First-principles data

orthorhombic SnPtCa (Pnma, No. 62) by DFT-r2SCAN → net Bader charge of platinum -1.60 e